DFT results

According to r2SCAN, a Ga atom (bonded to 4 O; 3.07 Å from the defect) at an O vacancy (charge +2; the missing O was bonded to 2 Ga and 1 Zn; nearest metals Zn at 2.8 Å, Ga at 3.0 Å, Ga at 3.1 Å, Ga at 3.1 Å and Zn at 3.1 Å) in amorphous InGaZnO4 of low density (5.24 g/cm³) (remark: such values missed their lab check; a learned potential made the glass; includes a lasting rearrangement of the glass) has a ⁷¹Ga quadrupolar coupling constant C_Q of 22.4 MHz and an EFG tensor asymmetry of 0.38.